DFT results

Task: estimate the DFT (r2SCAN) result for CoIr2Pd (space group R-3m).
Answer: magnitude of the Ir quadrupole coupling constant 81.1 MHz and highest Ir NQR frequency 40.5 MHz

Q: What does DFT (r2SCAN) give for Al$_4$Ga$_3$AuLa$_2$ (space group P$\bar{4}$m2, #115)?
A: The magnitude of the Au quadrupole coupling constant is 280 MHz and the highest Au NQR frequency is 140 MHz.

Task: estimate the DFT (r2SCAN) result for InIrSr$_2$C (space group P4/mmm, #123).
Answer: magnitude of the Ir quadrupole coupling constant 1534 MHz and highest Ir NQR frequency 767 MHz

Q: What does DFT (r2SCAN) give for Al$_{12}$Ir$_6$Ca (space group R$\bar{3}$m, #166)?
A: The magnitude of the Ir quadrupole coupling constant is 167 MHz and the highest Ir NQR frequency is 96.5 MHz.

Q: What does DFT (r2SCAN) give for La2Mn3IrSi4 (space group P-4m2)?
A: The magnitude of the Ir quadrupole coupling constant is 78.3 MHz and the highest Ir NQR frequency is 39.1 MHz.

Q: What does r2SCAN+rVV10 give for PtHg$_2$Rb$_2$Br$_8$ (space group C2/m, #12)?
A: The magnitude of the Hg quadrupole coupling constant is 439 MHz and the highest Hg NQR frequency is 223 MHz.

Q: What does r2SCAN+rVV10 give for CsCeHg2Br8 (space group P-1)?
A: The magnitude of the Hg quadrupole coupling constant is 321 MHz and the highest Hg NQR frequency is 164 MHz.

Task: estimate the r2SCAN+rVV10 result for NpHg$_2$Cs$_2$Se$_5$ (space group P2/c, #13).
Answer: magnitude of the Hg quadrupole coupling constant 358 MHz and highest Hg NQR frequency 183 MHz

Q: What does DFT (r2SCAN) give for KIrAsO6 (space group P312)?
A: The magnitude of the Ir quadrupole coupling constant is 134 MHz and the highest Ir NQR frequency is 67.3 MHz.

Task: estimate the r2SCAN+rVV10 result for HgLiCs$_2$Br$_5$ (space group Cmc2$_1$, #36).
Answer: magnitude of the Hg quadrupole coupling constant 213 MHz and highest Hg NQR frequency 110 MHz

Task: estimate the DFT (r2SCAN) result for IrRh$_{14}$Mg (space group P4/mmm, #123).
Answer: magnitude of the Ir quadrupole coupling constant 40.3 MHz and highest Ir NQR frequency 20.2 MHz

Task: estimate the r2SCAN+rVV10 result for AuRbSe$_3$ (space group C2/c, #15).
Answer: magnitude of the Au quadrupole coupling constant 629 MHz and highest Au NQR frequency 315 MHz

Task: estimate the DFT (r2SCAN) result for Pt$_5$Pd$_2$Mg (space group I4/mmm, #139).
Answer: magnitude of the Pd quadrupole coupling constant 1.33 MHz and highest Pd NQR frequency 0.398 MHz

Q: What does r2SCAN+rVV10 give for GaHgLiCl$_4$ (space group C2/m, #12)?
A: The magnitude of the Hg quadrupole coupling constant is 16.8 MHz and the highest Hg NQR frequency is 8.54 MHz.

Task: estimate the DFT (r2SCAN) result for La2HgC2 (space group C2/c).
Answer: magnitude of the Hg quadrupole coupling constant 137 MHz and highest Hg NQR frequency 68.5 MHz

Q: What does DFT (r2SCAN) give for InAu$_2$Cu$_2$ (space group C2/m, #12)?
A: The magnitude of the Au quadrupole coupling constant is 68.1 MHz and the highest Au NQR frequency is 35.0 MHz.